Simulation summary

compound & symmetry & theory & result \\
\hline
SrLaMnWO6 & I-4 & r2SCAN+U & V_zz at the Sr nucleus -8.88 ×10²¹ V/m²; η_Q(Sr) 0.00; modulus of the strontium nuclear quadrupole coupling e²Qq/h 65.5 MHz; highest pure quadrupole resonance frequency of strontium 10.9 MHz; V_zz at the La nucleus -25.5 ×10²¹ V/m²; η_Q(La) 0.00 \\
orthorhombic Li2CdSiO4 & Pmn21 & DFT-r2SCAN & V_zz at the Si nucleus -0.34 ×10²¹ V/m²; η_Q(Si) 0.91 \\
monoclinic RaYF5 & C2/c & DFT-r2SCAN & V_zz at the Ra nucleus 10.5 ×10²¹ V/m²; η_Q(Ra) 0.90; V_zz at the Y nucleus -5.12 ×10²¹ V/m²; η_Q(Y) 0.79 \\
monoclinic C14H15BrN2O & P21 & r2SCAN+rVV10 & V_zz at the O nucleus 16.4 ×10²¹ V/m²; η_Q(O) 0.92; modulus of the oxygen nuclear quadrupole coupling e²Qq/h 10.1 MHz; highest pure quadrupole resonance frequency of oxygen 2.72 MHz; V_zz at the Br nucleus 73.8 ×10²¹ V/m²; η_Q(Br) 0.05 \\
tetragonal AgPdPtF6 & P42nm & DFT-r2SCAN & V_zz at the Ag nucleus 2.34 ×10²¹ V/m²; η_Q(Ag) 0.35 \\
La2TiIr3Ge4 & P-4m2 & DFT-r2SCAN & V_zz at the La nucleus 4.02 ×10²¹ V/m²; η_Q(La) 0.13; modulus of the lanthanum nuclear quadrupole coupling e²Qq/h 20.0 MHz; highest pure quadrupole resonance frequency of lanthanum 4.28 MHz; V_zz at the Ti nucleus 1.81 ×10²¹ V/m²; η_Q(Ti) 0.00 \\
Sr3Cu2Ge3 & Cmcm & DFT-r2SCAN & V_zz at the Cu nucleus 7.15 ×10²¹ V/m²; η_Q(Cu) 0.43; modulus of the copper nuclear quadrupole coupling e²Qq/h 38.0 MHz; highest pure quadrupole resonance frequency of copper 19.6 MHz \\
orthorhombic Nb12Ga3Sn & Pmmm & DFT-r2SCAN & V_zz at the Sn nucleus 2.53 ×10²¹ V/m²; η_Q(Sn) 0.69 \\
rhombohedral PuHBrCl & R3m & r2SCAN+rVV10 & V_zz at the H nucleus -0.51 ×10²¹ V/m²; η_Q(H) 0.12; modulus of the hydrogen nuclear quadrupole coupling e²Qq/h 0.035 MHz; highest pure quadrupole resonance frequency of hydrogen 0.027 MHz; V_zz at the Br nucleus 3.95 ×10²¹ V/m²; η_Q(Br) 0.44 \\
rhombohedral CaHfAs2 & R-3m & DFT-r2SCAN & V_zz at the Ca nucleus -0.09 ×10²¹ V/m²; η_Q(Ca) 0.00; modulus of the calcium nuclear quadrupole coupling e²Qq/h 0.090 MHz; highest pure quadrupole resonance frequency of calcium 0.019 MHz; V_zz at the Hf nucleus -4.64 ×10²¹ V/m²; η_Q(Hf) 0.00 \\
monoclinic CaGa2Cl8 & C2/m & r2SCAN+rVV10 & V_zz at the Ca nucleus 1.44 ×10²¹ V/m²; η_Q(Ca) 0.76; modulus of the calcium nuclear quadrupole coupling e²Qq/h 1.42 MHz; highest pure quadrupole resonance frequency of calcium 0.286 MHz; V_zz at the Ga nucleus -4.88 ×10²¹ V/m²; η_Q(Ga) 0.14 \\
cubic GdPb3 & Pm-3m & DFT-r2SCAN & V_zz at the Pb nucleus 37.3 ×10²¹ V/m²; η_Q(Pb) 0.00 \\
tetragonal V3RuIr2 & P4/mmm & DFT-r2SCAN & V_zz at the Ru nucleus 8.04 ×10²¹ V/m²; η_Q(Ru) 0.00; modulus of the ruthenium nuclear quadrupole coupling e²Qq/h 89.5 MHz; highest pure quadrupole resonance frequency of ruthenium 26.8 MHz \\
Ba2Pt6SnSb & C2/m & DFT-r2SCAN & V_zz at the Sb nucleus 6.72 ×10²¹ V/m²; η_Q(Sb) 0.23; modulus of the antimony nuclear quadrupole coupling e²Qq/h 88.2 MHz; highest pure quadrupole resonance frequency of antimony 26.2 MHz \\
triclinic NaYGe2Br8 & P-1 & r2SCAN+rVV10 & V_zz at the Na nucleus 0.47 ×10²¹ V/m²; η_Q(Na) 0.50; modulus of the sodium nuclear quadrupole coupling e²Qq/h 1.18 MHz; highest pure quadrupole resonance frequency of sodium 0.616 MHz; V_zz at the Y nucleus -1.75 ×10²¹ V/m²; η_Q(Y) 0.75 \\
orthorhombic SrCaCuGeSi2 & Fmmm & DFT-r2SCAN & V_zz at the Ge nucleus 5.80 ×10²¹ V/m²; η_Q(Ge) 0.51; modulus of the germanium nuclear quadrupole coupling e²Qq/h 27.5 MHz; highest pure quadrupole resonance frequency of germanium 4.49 MHz; V_zz at the Si nucleus 2.32 ×10²¹ V/m²; η_Q(Si) 0.71 \\
La2SiO4(CN2) & P21/c & DFT-r2SCAN & V_zz at the Si nucleus -1.54 ×10²¹ V/m²; η_Q(Si) 0.68; V_zz at the C nucleus -4.18 ×10²¹ V/m²; η_Q(C) 0.04 \\
rhombohedral CaNb(BO3)2 & R-3 & DFT-r2SCAN & V_zz at the Ca nucleus -1.95 ×10²¹ V/m²; η_Q(Ca) 0.45; modulus of the calcium nuclear quadrupole coupling e²Qq/h 1.92 MHz; highest pure quadrupole resonance frequency of calcium 0.403 MHz; V_zz at the Nb nucleus 9.54 ×10²¹ V/m²; η_Q(Nb) 0.71 \\
CoTeSe & P3m1 & r2SCAN+rVV10 & V_zz at the Co nucleus 1.85 ×10²¹ V/m²; η_Q(Co) 0.00; modulus of the cobalt nuclear quadrupole coupling e²Qq/h 18.8 MHz; highest pure quadrupole resonance frequency of cobalt 4.02 MHz; V_zz at the Te nucleus -7.93 ×10²¹ V/m²; η_Q(Te) 0.00 \\
AlSn4 & P2/c & DFT-r2SCAN & V_zz at the Al nucleus 1.07 ×10²¹ V/m²; η_Q(Al) 0.14; modulus of the aluminum nuclear quadrupole coupling e²Qq/h 3.79 MHz; highest pure quadrupole resonance frequency of aluminum 1.13 MHz \\
tetragonal Tl2MoBr6 & I4/m & r2SCAN+U+rVV10 & V_zz at the Tl nucleus -1.98 ×10²¹ V/m²; η_Q(Tl) 0.01; V_zz at the Mo nucleus -11.1 ×10²¹ V/m²; η_Q(Mo) 0.00; modulus of the molybdenum nuclear quadrupole coupling e²Qq/h 5.91 MHz; highest pure quadrupole resonance frequency of molybdenum 1.77 MHz \\
tetragonal YRh2Sb2 & P4/nmm & DFT-r2SCAN & V_zz at the Y nucleus 1.98 ×10²¹ V/m²; η_Q(Y) 0.00 \\
monoclinic SrP2 & P21/m & DFT-r2SCAN & V_zz at the Sr nucleus -1.19 ×10²¹ V/m²; η_Q(Sr) 0.37; modulus of the strontium nuclear quadrupole coupling e²Qq/h 8.75 MHz; highest pure quadrupole resonance frequency of strontium 1.44 MHz \\
rhombohedral Cr2RuN & R3m & DFT-r2SCAN & V_zz at the Ru nucleus -3.06 ×10²¹ V/m²; η_Q(Ru) 0.71; modulus of the ruthenium nuclear quadrupole coupling e²Qq/h 34.0 MHz; highest pure quadrupole resonance frequency of ruthenium 9.44 MHz; V_zz at the N nucleus 0.67 ×10²¹ V/m²; η_Q(N) 0.13 \\
trigonal NaBiMgBr6 & P-31c & r2SCAN+rVV10 & V_zz at the Na nucleus -0.048 ×10²¹ V/m²; η_Q(Na) 0.00; modulus of the sodium nuclear quadrupole coupling e²Qq/h 0.119 MHz; highest pure quadrupole resonance frequency of sodium 0.060 MHz; V_zz at the Bi nucleus 1.85 ×10²¹ V/m²; η_Q(Bi) 0.00 \\
Ta3W(PO4)6 & R3 & r2SCAN+U & V_zz at the W nucleus 1.53 ×10²¹ V/m²; η_Q(W) 0.00 \\
tetragonal MoZnSn4 & I4/mcm & DFT-r2SCAN & V_zz at the Mo nucleus 1.77 ×10²¹ V/m²; η_Q(Mo) 0.00; modulus of the molybdenum nuclear quadrupole coupling e²Qq/h 0.943 MHz; highest pure quadrupole resonance frequency of molybdenum 0.283 MHz; V_zz at the Zn nucleus -9.25 ×10²¹ V/m²; η_Q(Zn) 0.00 \\
monoclinic La2RhZn & P2/m & DFT-r2SCAN & V_zz at the La nucleus 5.85 ×10²¹ V/m²; η_Q(La) 0.53; modulus of the lanthanum nuclear quadrupole coupling e²Qq/h 29.1 MHz; highest pure quadrupole resonance frequency of lanthanum 6.06 MHz; V_zz at the Rh nucleus -15.7 ×10²¹ V/m²; η_Q(Rh) 0.17 \\
LiInTe2 & Pna21 & r2SCAN+rVV10 & V_zz at the Li nucleus 0.013 ×10²¹ V/m²; η_Q(Li) 0.46; modulus of the lithium nuclear quadrupole coupling e²Qq/h 0.013 MHz; highest pure quadrupole resonance frequency of lithium 0.007 MHz; V_zz at the In nucleus -0.70 ×10²¹ V/m²; η_Q(In) 0.28 \\
tetragonal SrIn2Se4 & I422 & r2SCAN+rVV10 & V_zz at the Sr nucleus 0.50 ×10²¹ V/m²; η_Q(Sr) 0.00; modulus of the strontium nuclear quadrupole coupling e²Qq/h 3.70 MHz; highest pure quadrupole resonance frequency of strontium 0.616 MHz; V_zz at the In nucleus -3.01 ×10²¹ V/m²; η_Q(In) 0.56 \\
orthorhombic MgNi6In5 & Immm & DFT-r2SCAN & V_zz at the Mg nucleus -0.05 ×10²¹ V/m²; η_Q(Mg) 0.25; modulus of the magnesium nuclear quadrupole coupling e²Qq/h 0.244 MHz; highest pure quadrupole resonance frequency of magnesium 0.072 MHz \\
tetragonal VCu2 & I4/mmm & DFT-r2SCAN & V_zz at the V nucleus 1.17 ×10²¹ V/m²; η_Q(V) 0.16; modulus of the vanadium nuclear quadrupole coupling e²Qq/h 1.47 MHz; highest pure quadrupole resonance frequency of vanadium 0.313 MHz; V_zz at the Cu nucleus -0.27 ×10²¹ V/m²; η_Q(Cu) 0.02 \\